Relaxed structures from a DFT study of these cases:
- an N dangling bond (backed by two Si) with added H near the interface of Si3N4 on Si(001)
- an N dangling bond (backed by two Si) near the interface of Si3N4 on Si(001)

They can include metastable forms and reference structures, such as a clean host or a free molecule. Learned potentials proposed many of the starting structures, and made any amorphous part.

A periodic cell (H17N72Si163, charge +1), relaxed in r2SCAN:
252
Lattice="11.5491 0 0 0 11.5491 0 0.5542 0.4135 28.1478" pbc="T T T"
N 6.875 3.524 0.031
Si 6.56 8.944 0.005
N 11.424 5.003 0.114
N 6.574 10.634 0.122
H 0.087 5.987 0.23
N 4.044 3.912 0.465
N 4.163 0.211 0.567
Si 9.723 0.437 0.782
Si 9.716 8.463 0.945
Si 9.927 4.542 0.962
Si 2.487 3.433 1.131
Si 5.647 3.787 1.205
Si 2.557 11.509 1.222
Si 2.818 7.713 1.321
Si 5.654 11.403 1.396
Si 5.217 7.83 1.527
Si 9.965 2.352 2.224
Si 2.131 5.652 2.344
Si 9.769 6.381 2.376
Si 5.885 5.803 2.499
Si 9.634 10.18 2.493
Si 5.998 1.906 2.574
Si 2.164 9.622 2.577
Si 2.273 1.793 2.709
Si 5.718 9.663 2.924
Si 8.038 2.15 3.728
Si 0.187 6.038 3.692
Si 0.207 2.134 3.786
Si 7.875 6.04 3.765
Si 0.099 9.872 3.764
Si 3.972 5.76 3.885
Si 7.819 9.844 3.952
Si 4.154 1.92 4.052
Si 3.842 9.732 4.215
Si 0.184 4.099 5.116
Si 7.932 4.071 5.12
Si 0.167 7.913 5.143
Si 0.166 0.214 5.198
Si 7.898 0.263 5.232
Si 7.855 7.876 5.242
Si 4.05 3.917 5.306
Si 3.96 7.687 5.317
Si 4.009 0.111 5.498
Si 9.832 4.047 6.521
Si 9.812 0.171 6.604
Si 2.067 4.021 6.567
Si 6.026 4.021 6.563
Si 2.024 7.845 6.607
Si 5.936 7.833 6.601
Si 9.81 7.853 6.552
Si 2.015 0.196 6.688
Si 6.017 0.177 6.686
Si 9.816 2.138 7.926
Si 9.815 5.942 7.938
Si 2.042 2.143 7.991
Si 5.98 2.135 7.983
Si 2.061 5.928 7.958
Si 5.971 5.921 7.961
Si 5.978 9.748 7.977
Si 2.073 9.764 7.975
Si 9.812 9.763 7.955
Si 4.013 2.147 9.296
Si 7.912 2.141 9.32
Si 7.894 5.943 9.313
Si 11.715 5.933 9.336
Si 4.013 5.954 9.283
Si 7.891 9.73 9.341
Si 4.024 9.764 9.303
Si 11.691 2.141 9.356
Si 11.72 9.738 9.352
Si 4.023 0.175 10.591
Si 7.894 0.172 10.606
Si 11.728 0.165 10.634
Si 4.002 4.065 10.673
Si 7.883 4.055 10.714
Si 11.721 4.058 10.738
Si 4.021 7.841 10.695
Si 7.879 7.814 10.74
Si 11.737 7.819 10.749
Si 5.95 0.211 11.925
Si 2.119 0.188 11.965
Si 5.918 4.085 12.038
Si 9.803 11.664 11.97
Si 2.118 4.079 12.089
Si 9.802 4.076 12.091
Si 2.131 7.822 12.124
Si 5.923 7.818 12.097
Si 9.805 7.78 12.111
Si 2.153 2.101 13.335
Si 5.883 2.122 13.299
Si 9.816 2.058 13.257
Si 2.095 9.839 13.343
Si 5.989 9.853 13.275
Si 9.803 9.755 13.358
Si 2.148 5.926 13.598
Si 5.89 5.908 13.558
Si 9.806 5.92 13.596
Si 7.854 2.032 14.517
Si 11.745 2.023 14.587
Si 4.075 9.985 14.604
Si 7.862 9.721 14.69
Si 11.721 9.768 14.717
Si 4.027 2.197 14.784
Si 7.813 5.857 14.93
Si 11.774 5.922 14.986
Si 4.035 5.906 15.116
Si 7.881 11.723 15.891
Si 4.148 8.175 16.01
Si 11.649 11.726 16.006
Si 4.035 0.282 16.103
Si 7.879 3.749 16.067
Si 11.73 3.791 16.088
Si 7.779 7.864 16.18
Si 11.84 7.974 16.244
Si 4.008 3.806 16.572
H 9.617 9.789 17.096
Si 9.698 0.683 17.28
Si 9.809 3.16 17.277
Si 9.752 8.309 17.33
Si 2.368 8.662 17.407
Si 6.059 11.733 17.382
Si 2.016 11.781 17.405
Si 5.917 8.545 17.545
Si 6.188 3.233 17.641
Si 1.821 3.306 17.732
N 6.115 10.18 18.147
N 2.126 10.239 18.244
N 6.292 1.571 18.433
N 1.641 1.634 18.464
N 2.748 7.405 18.541
N 9.822 4 18.855
N 6.666 4.337 18.922
N 1.351 4.516 18.929
H 11.572 7.17 18.891
N 5.621 7.61 18.957
H 6.579 10.151 19.062
N 4.035 5.127 19.416
N 11.156 9.892 19.396
Si 9.943 11.147 19.396
Si 4.176 6.869 19.452
Si 1.338 7.318 19.541
Si 9.833 8.721 19.639
Si 8.236 4.08 19.657
Si 11.345 4.245 19.756
H 6.086 7.987 19.797
Si 1.255 10.143 19.792
Si 0.797 1.364 20.05
N 8.79 10.087 20.117
N 10.684 0.881 20.187
Si 6.426 1.699 20.214
Si 5.396 4.334 20.171
Si 2.489 4.896 20.256
H 10.057 1.654 20.384
N 1.631 8.721 20.545
N 7.845 2.621 20.589
N 5.121 2.733 20.683
N 0.526 2.922 20.653
N 1.725 6.316 20.815
N 1.601 11.53 20.797
H 3.974 10.124 20.907
N 9.323 7.759 20.98
N 8.407 5.044 21.073
N 4.125 7.151 21.214
N 10.957 5.056 21.262
N 5.982 0.569 21.472
Si 2.556 7.705 21.542
H 6.489 5.867 21.582
N 6.623 9.24 21.615
Si 8.269 9.231 21.587
N 5.8 5.127 21.657
Si 9.601 6.156 21.665
N 3.101 4.369 21.806
N 3.993 10.387 21.892
Si 11.255 3.479 22.038
Si 8.312 3.585 21.976
Si 4.891 1.791 22.128
Si 4.292 5.696 22.216
Si 5.748 10.509 22.21
Si 2.677 11.463 22.221
N 3.175 1.573 22.345
N 9.793 2.761 22.368
H 11.601 8.747 22.487
Si 2.511 3.099 22.824
H 11.036 11.547 22.794
N 11.316 7.957 23.054
N 2.405 8.069 23.123
N 0.825 3.037 23.215
N 8.979 9.524 23.232
N 9.292 6.408 23.405
N 8 3.799 23.692
N 8.225 0.927 23.843
N 5.445 2.028 23.797
Si 9.816 8.079 23.811
N 2.101 10.835 23.804
N 10.894 11.52 23.804
Si 9.105 2.396 23.885
N 4.22 5.929 23.922
Si 1.104 7.42 23.946
N 6.04 10.815 23.976
N 1.359 5.776 24.099
H 4.448 7.936 24.203
Si 9.226 11.057 24.153
Si 2.674 9.243 24.31
Si 6.583 0.858 24.409
N 3.082 3.513 24.372
H 0.589 5.255 24.502
Si 8.393 5.321 24.454
Si 2.828 5.187 24.742
N 4.297 8.804 24.708
Si 11.982 2.729 24.833
Si 0.799 11.527 24.761
N 7.045 6.289 24.886
Si 4.475 2.781 25.049
Si 5.499 5.625 25.014
N 10.273 2.501 25.065
Si 5.553 9.775 25.249
N 1.414 8.424 25.337
N 1.29 1.472 25.533
N 10.105 8.376 25.553
N 5.246 4.12 25.789
N 8.825 10.829 25.849
N 11.943 4.063 25.912
N 9.113 4.884 26
N 11.888 10.703 26.142
N 6.585 0.995 26.171
Si 10.297 3.715 26.234
Si 11.663 9.022 26.249
N 3.932 1.716 26.305
N 6.994 8.829 26.284
Si 8.829 9.214 26.335
Si 6.772 7.065 26.437
N 2.819 5.315 26.489
N 4.773 10.558 26.528
N 5.2 6.499 26.58
Si 2.313 1.7 26.922
Si 5.048 0.619 26.979
H 4.039 10.021 26.97
Si 8.01 11.927 27.004
Si 4.449 5.041 27.062
Si 1.423 4.554 27.154
H 10.221 3.264 27.629
Si 8.585 5.083 27.661
N 7.788 6.577 27.697
Si 12.009 11.055 27.812
N 9.038 1.31 27.906
N 2.062 3.16 27.94
H 2.978 8.305 28.043
N 11.613 9.234 28.028
N 2.041 11.872 27.994
H 7.753 2.967 28.101
H 8.395 7.307 28.061
N 8.848 8.996 28.057

A periodic cell (H17N72Si163, charge +2, net moment 1 μB), relaxed in r2SCAN:
252
Lattice="11.5491 0 0 0 11.5491 0 0.5542 0.4135 28.1478" pbc="T T T"
N 6.868 3.531 0.029
Si 6.559 8.946 0
N 11.418 5.003 0.11
N 6.579 10.641 0.12
H 0.106 5.979 0.256
N 4.041 3.915 0.464
N 4.162 0.212 0.564
Si 9.754 0.434 0.795
Si 9.922 4.545 0.947
Si 9.717 8.45 0.922
Si 2.486 3.435 1.131
Si 5.641 3.795 1.206
Si 2.56 11.511 1.229
Si 2.821 7.711 1.316
Si 5.652 11.41 1.395
Si 5.22 7.834 1.525
Si 9.965 2.351 2.246
Si 2.135 5.652 2.342
Si 9.77 6.376 2.389
Si 5.885 5.808 2.497
Si 9.664 10.11 2.528
Si 5.995 1.913 2.574
Si 2.18 9.619 2.576
Si 2.276 1.796 2.71
Si 5.72 9.669 2.918
Si 8.029 2.155 3.736
Si 0.196 6.041 3.695
Si 0.215 2.137 3.795
Si 7.87 6.044 3.769
Si 0.133 9.869 3.785
Si 3.974 5.764 3.887
Si 7.813 9.856 3.96
Si 4.154 1.924 4.056
Si 3.851 9.734 4.22
Si 0.188 4.102 5.123
Si 7.934 4.077 5.127
Si 0.171 0.219 5.209
Si 7.902 0.272 5.241
Si 0.175 7.905 5.159
Si 7.86 7.878 5.247
Si 4.054 3.922 5.307
Si 3.964 7.69 5.321
Si 4.013 0.114 5.5
Si 9.835 4.052 6.526
Si 9.816 0.174 6.611
Si 2.072 4.026 6.571
Si 6.028 4.025 6.567
Si 2.034 7.846 6.618
Si 5.94 7.837 6.605
Si 9.813 7.858 6.558
Si 2.021 0.199 6.695
Si 6.018 0.179 6.691
Si 9.82 2.143 7.929
Si 9.819 5.945 7.944
Si 2.046 2.148 7.994
Si 5.984 2.138 7.986
Si 2.066 5.929 7.965
Si 5.976 5.925 7.965
Si 2.077 9.767 7.981
Si 5.981 9.752 7.982
Si 9.814 9.767 7.96
Si 4.017 2.15 9.297
Si 7.915 2.144 9.322
Si 7.898 5.945 9.318
Si 11.718 5.936 9.341
Si 4.019 5.956 9.286
Si 7.894 9.733 9.345
Si 4.027 9.767 9.307
Si 11.694 2.146 9.359
Si 11.722 9.741 9.357
Si 4.026 0.177 10.591
Si 7.896 0.175 10.607
Si 11.731 0.169 10.636
Si 4.007 4.067 10.674
Si 7.885 4.056 10.716
Si 11.723 4.061 10.741
Si 4.024 7.843 10.697
Si 7.881 7.817 10.743
Si 11.74 7.823 10.753
Si 5.952 0.213 11.925
Si 2.123 0.189 11.965
Si 5.921 4.087 12.038
Si 9.805 11.668 11.971
Si 2.122 4.082 12.087
Si 9.803 4.078 12.094
Si 2.135 7.821 12.125
Si 5.924 7.817 12.097
Si 9.808 7.782 12.114
Si 2.154 2.103 13.331
Si 5.882 2.123 13.297
Si 9.814 2.06 13.261
Si 2.096 9.84 13.341
Si 5.991 9.853 13.27
Si 9.805 9.76 13.357
Si 2.15 5.925 13.597
Si 5.891 5.908 13.557
Si 9.807 5.922 13.597
Si 7.848 2.032 14.521
Si 11.749 2.026 14.586
Si 4.08 9.981 14.605
Si 7.859 9.719 14.689
Si 11.728 9.766 14.719
Si 4.027 2.203 14.782
Si 7.812 5.856 14.929
Si 11.777 5.92 14.985
Si 4.036 5.902 15.113
Si 7.888 11.719 15.888
Si 4.151 8.167 16.005
Si 11.645 11.728 15.999
Si 4.037 0.284 16.091
Si 7.879 3.751 16.068
Si 11.73 3.793 16.087
Si 7.784 7.863 16.176
Si 11.84 7.972 16.24
Si 4.007 3.809 16.573
H 9.617 9.792 17.091
Si 9.701 0.686 17.283
Si 9.809 3.163 17.276
Si 9.755 8.313 17.33
Si 2.372 8.659 17.405
Si 6.059 11.733 17.39
Si 2.021 11.783 17.408
Si 5.919 8.541 17.545
Si 6.186 3.236 17.641
Si 1.821 3.308 17.73
N 6.111 10.178 18.146
N 2.121 10.238 18.237
N 6.291 1.571 18.431
N 1.638 1.633 18.46
N 2.748 7.404 18.539
N 9.822 4 18.854
N 6.665 4.338 18.921
N 1.35 4.516 18.927
H 11.572 7.17 18.887
N 5.622 7.607 18.956
H 6.499 10.148 19.096
N 4.033 5.125 19.416
N 11.157 9.894 19.393
Si 9.944 11.148 19.397
Si 4.175 6.867 19.451
Si 1.337 7.316 19.538
Si 9.834 8.722 19.638
Si 8.235 4.081 19.654
Si 11.345 4.245 19.755
H 6.09 7.978 19.797
Si 1.254 10.143 19.792
Si 0.796 1.365 20.051
N 8.794 10.088 20.118
N 10.684 0.884 20.186
Si 6.426 1.701 20.215
Si 5.395 4.334 20.171
Si 2.488 4.893 20.256
H 10.056 1.656 20.384
N 1.632 8.72 20.542
N 7.845 2.621 20.586
N 5.118 2.733 20.68
N 0.528 2.924 20.654
N 1.724 6.315 20.813
N 1.601 11.53 20.794
H 3.966 10.108 20.913
N 9.321 7.76 20.977
N 8.405 5.045 21.069
N 4.125 7.149 21.212
N 10.956 5.056 21.261
N 5.979 0.57 21.471
Si 2.556 7.702 21.539
H 6.487 5.866 21.583
N 6.619 9.245 21.603
Si 8.266 9.232 21.581
N 5.798 5.125 21.657
Si 9.599 6.156 21.66
N 3.098 4.368 21.806
N 3.991 10.386 21.893
Si 11.254 3.481 22.037
Si 8.31 3.587 21.973
Si 4.886 1.793 22.125
Si 4.29 5.694 22.215
Si 5.745 10.511 22.207
Si 2.675 11.464 22.22
N 3.172 1.573 22.345
N 9.791 2.763 22.367
H 11.6 8.743 22.477
Si 2.506 3.099 22.825
H 11.039 11.545 22.792
N 11.314 7.957 23.049
N 2.403 8.066 23.12
N 0.82 3.036 23.218
N 8.974 9.522 23.228
N 9.288 6.408 23.4
N 7.996 3.799 23.689
N 8.222 0.926 23.836
N 5.441 2.03 23.795
Si 9.813 8.077 23.802
N 2.099 10.834 23.803
N 10.893 11.518 23.8
Si 9.101 2.397 23.881
N 4.215 5.929 23.921
Si 1.101 7.417 23.94
N 6.038 10.816 23.973
N 1.354 5.774 24.099
Si 9.224 11.056 24.141
H 4.444 7.932 24.207
Si 2.673 9.242 24.304
Si 6.581 0.86 24.401
N 3.076 3.512 24.373
Si 8.386 5.323 24.447
H 0.58 5.253 24.493
Si 2.824 5.186 24.741
N 4.294 8.803 24.708
Si 11.975 2.725 24.835
Si 0.798 11.525 24.758
N 7.04 6.291 24.882
Si 4.471 2.783 25.047
Si 5.494 5.625 25.012
N 10.263 2.493 25.068
Si 5.55 9.776 25.244
N 1.412 8.422 25.332
N 1.284 1.469 25.536
N 10.102 8.373 25.547
N 5.243 4.12 25.789
N 8.827 10.829 25.841
N 11.933 4.056 25.919
N 9.107 4.887 25.995
N 11.885 10.699 26.14
N 6.589 0.998 26.168
Si 10.287 3.716 26.228
Si 11.659 9.015 26.235
N 3.93 1.714 26.303
N 6.995 8.831 26.28
Si 8.826 9.21 26.324
Si 6.767 7.066 26.432
N 2.814 5.315 26.489
N 4.78 10.558 26.53
N 5.197 6.501 26.578
Si 2.312 1.702 26.919
Si 5.048 0.621 26.977
H 4.048 10.02 26.973
Si 8.005 11.909 26.986
Si 4.446 5.043 27.06
Si 1.421 4.553 27.153
H 10.184 3.251 27.623
Si 8.577 5.086 27.652
N 7.784 6.581 27.694
Si 12.032 11.029 27.806
N 9.047 1.262 27.934
N 2.06 3.158 27.94
H 2.98 8.309 28.039
N 8.851 9.002 28.049
N 11.62 9.223 28.023
N 2.036 11.872 28
H 7.727 2.972 28.087
H 8.391 7.308 28.06

A periodic cell (H17N72Si163, charge +3), relaxed in r2SCAN:
252
Lattice="11.5491 0 0 0 11.5491 0 0.5542 0.4135 28.1478" pbc="T T T"
N 6.873 3.531 0.031
Si 6.556 8.952 -0.002
N 11.428 4.991 0.125
N 6.59 10.647 0.131
H 0.072 5.983 0.219
N 4.042 3.906 0.466
N 4.163 0.211 0.569
Si 9.744 0.43 0.777
Si 9.924 4.529 0.94
Si 9.714 8.452 0.915
Si 2.488 3.425 1.126
Si 5.644 3.792 1.206
Si 2.56 11.511 1.226
Si 2.818 7.711 1.31
Si 5.655 11.411 1.397
Si 5.217 7.831 1.518
Si 9.961 2.333 2.252
Si 2.134 5.652 2.339
Si 9.764 6.377 2.389
Si 5.883 5.806 2.493
Si 9.653 10.112 2.527
Si 5.997 1.911 2.576
Si 2.172 9.613 2.579
Si 2.274 1.794 2.718
Si 5.715 9.659 2.919
Si 8.027 2.152 3.742
Si 0.192 6.031 3.683
Si 0.214 2.134 3.794
Si 7.866 6.043 3.765
Si 0.12 9.869 3.776
Si 3.973 5.761 3.883
Si 7.804 9.858 3.96
Si 4.154 1.929 4.057
Si 3.84 9.737 4.219
Si 0.187 4.101 5.125
Si 7.934 4.077 5.128
Si 0.17 0.212 5.21
Si 7.9 0.27 5.246
Si 0.174 7.901 5.153
Si 7.859 7.875 5.246
Si 4.055 3.924 5.31
Si 3.971 7.685 5.315
Si 4.014 0.113 5.5
Si 9.835 4.054 6.524
Si 9.814 0.177 6.612
Si 2.073 4.029 6.57
Si 6.029 4.027 6.567
Si 5.94 7.839 6.604
Si 2.034 7.851 6.608
Si 9.813 7.86 6.554
Si 2.018 0.202 6.694
Si 6.017 0.18 6.694
Si 9.823 2.145 7.928
Si 9.822 5.947 7.941
Si 5.986 2.14 7.985
Si 2.049 2.15 7.993
Si 2.072 5.933 7.96
Si 5.98 5.926 7.965
Si 2.083 9.767 7.978
Si 5.984 9.752 7.983
Si 9.819 9.767 7.958
Si 7.918 2.147 9.321
Si 4.019 2.152 9.295
Si 7.903 5.949 9.316
Si 11.723 5.943 9.336
Si 4.023 5.959 9.284
Si 7.898 9.734 9.344
Si 4.031 9.765 9.306
Si 11.696 2.149 9.359
Si 11.726 9.744 9.355
Si 4.031 0.179 10.588
Si 7.902 0.178 10.604
Si 11.736 0.172 10.634
Si 4.012 4.068 10.672
Si 7.891 4.06 10.712
Si 11.729 4.067 10.738
Si 4.028 7.843 10.697
Si 7.887 7.819 10.742
Si 11.745 7.827 10.753
Si 5.958 0.215 11.921
Si 2.131 0.19 11.963
Si 5.926 4.088 12.034
Si 9.811 11.672 11.971
Si 2.127 4.085 12.083
Si 9.809 4.084 12.09
Si 2.141 7.817 12.126
Si 5.93 7.814 12.095
Si 9.813 7.784 12.115
Si 2.159 2.105 13.327
Si 5.886 2.125 13.292
Si 9.815 2.065 13.258
Si 2.098 9.84 13.338
Si 5.995 9.853 13.26
Si 9.805 9.767 13.357
Si 2.153 5.923 13.598
Si 5.894 5.906 13.555
Si 9.809 5.925 13.597
Si 7.852 2.034 14.521
Si 11.755 2.033 14.582
Si 4.089 9.974 14.604
Si 7.859 9.713 14.691
Si 11.736 9.764 14.721
Si 4.033 2.211 14.779
Si 7.814 5.853 14.928
Si 11.779 5.917 14.983
Si 4.04 5.895 15.111
Si 7.891 11.715 15.88
Si 4.155 8.158 15.999
Si 11.633 11.733 15.987
Si 4.041 0.285 16.076
Si 7.878 3.751 16.07
Si 11.73 3.794 16.088
Si 7.787 7.86 16.173
Si 11.837 7.968 16.236
Si 4.009 3.811 16.578
H 9.616 9.795 17.086
Si 9.701 0.693 17.292
Si 9.808 3.169 17.278
Si 9.756 8.318 17.334
Si 2.376 8.653 17.402
Si 6.065 11.732 17.402
Si 2.029 11.787 17.414
Si 5.922 8.534 17.548
Si 6.187 3.239 17.643
Si 1.823 3.313 17.729
N 6.109 10.175 18.145
N 2.107 10.238 18.227
N 6.292 1.569 18.433
N 1.635 1.632 18.455
N 2.749 7.404 18.538
N 9.822 4.002 18.855
N 6.665 4.338 18.922
N 1.35 4.515 18.927
H 11.573 7.173 18.883
N 5.622 7.604 18.957
H 6.415 10.142 19.125
N 4.033 5.123 19.415
N 11.154 9.896 19.394
Si 9.941 11.149 19.402
Si 4.175 6.863 19.454
Si 1.337 7.315 19.538
Si 9.831 8.721 19.642
Si 8.236 4.082 19.657
Si 11.345 4.246 19.758
H 6.093 7.969 19.8
Si 1.251 10.143 19.796
Si 0.796 1.367 20.054
N 8.795 10.089 20.125
N 10.683 0.89 20.178
Si 6.429 1.701 20.222
Si 5.395 4.334 20.174
Si 2.488 4.891 20.258
H 10.055 1.661 20.382
N 1.634 8.72 20.539
N 7.848 2.621 20.586
N 5.119 2.732 20.68
N 0.53 2.925 20.656
N 1.723 6.314 20.812
N 1.601 11.531 20.792
H 3.964 10.1 20.918
N 9.318 7.759 20.978
N 8.406 5.045 21.072
N 4.124 7.148 21.212
N 10.957 5.056 21.262
N 5.979 0.569 21.473
Si 2.555 7.701 21.54
H 6.488 5.865 21.585
N 6.618 9.25 21.596
Si 8.266 9.231 21.587
N 5.798 5.125 21.658
Si 9.599 6.156 21.663
N 3.099 4.367 21.808
N 3.99 10.385 21.896
Si 11.254 3.481 22.04
Si 8.311 3.586 21.975
Si 4.885 1.792 22.127
Si 4.29 5.693 22.218
Si 5.743 10.513 22.21
Si 2.675 11.463 22.224
N 3.17 1.573 22.345
N 9.791 2.761 22.369
H 11.599 8.75 22.488
Si 2.506 3.098 22.828
H 11.036 11.547 22.794
N 11.312 7.956 23.048
N 2.402 8.065 23.12
N 0.819 3.036 23.221
N 8.971 9.521 23.231
N 9.287 6.408 23.402
N 7.996 3.799 23.69
N 8.221 0.926 23.839
N 5.441 2.028 23.796
Si 9.812 8.076 23.805
N 2.096 10.833 23.803
N 10.891 11.518 23.802
Si 9.1 2.396 23.884
N 4.215 5.929 23.924
Si 1.1 7.415 23.939
N 6.038 10.814 23.975
N 1.353 5.772 24.1
Si 9.223 11.057 24.144
H 4.441 7.93 24.214
Si 2.671 9.24 24.305
Si 6.58 0.858 24.403
N 3.076 3.511 24.376
Si 8.384 5.324 24.447
H 0.579 5.251 24.491
Si 2.823 5.185 24.742
N 4.292 8.804 24.711
Si 11.974 2.724 24.838
Si 0.796 11.524 24.759
N 7.039 6.292 24.885
Si 4.472 2.781 25.048
Si 5.494 5.624 25.014
N 10.262 2.495 25.073
Si 5.55 9.774 25.247
N 1.412 8.419 25.332
N 1.283 1.467 25.537
N 10.101 8.372 25.549
N 5.245 4.117 25.791
N 8.827 10.83 25.844
N 11.933 4.055 25.924
N 9.106 4.89 25.996
N 11.886 10.696 26.141
N 6.588 0.996 26.171
Si 10.286 3.719 26.23
Si 11.658 9.013 26.234
N 3.93 1.71 26.304
N 6.993 8.833 26.282
Si 8.824 9.212 26.323
Si 6.765 7.068 26.434
N 2.815 5.312 26.492
N 4.785 10.553 26.54
N 5.196 6.499 26.582
Si 2.312 1.697 26.917
Si 5.049 0.619 26.977
H 4.039 10.022 26.968
Si 8.012 11.92 26.989
Si 4.447 5.039 27.061
Si 1.425 4.547 27.155
H 10.185 3.281 27.641
Si 8.572 5.092 27.648
N 7.781 6.585 27.698
Si 12.028 11.027 27.806
N 9.054 1.29 27.915
N 2.062 3.152 27.941
H 2.973 8.31 28.034
N 8.848 9.002 28.049
N 11.621 9.218 28.023
N 2.034 11.871 28.004
H 7.731 2.973 28.077
H 8.39 7.312 28.06
